First-principles data

## TaTiRh$_{2}$ [P4/mmm]
DFT (PBEsol) results
volume: 15.1 Å³/atom